First-principles data

formula, case, theory, remark, Bader partial charge on the reacting Cu atom in the transition-state structure [e], Bader partial charge on the reacting O atom in the transition-state structure [e], Bader partial charge on the reacting Hf atom in the transition-state structure [e], Bader partial charge on the reacting N atom in the transition-state structure [e]
bare Cu(111) slab, "reaction [CHO2]* + HfCp(NMe2)3 → NMe2* + [CHO2]Hf(C5H5)(NMe2)2* (HfCp(NMe2)3 = (cyclopentadienyl)tris(dimethylamido)hafnium) at a full inhibitor layer of HCOOH (bound by HCOOH → CHO2* + ½ H2; 6.7 per nm²), 1.48 nm² supercell", r2SCAN+rVV10, "a surface atom is drawn up, over an unknown barrier; an unconfirmed saddle", 0.59, -1.30, 2.40, -1.06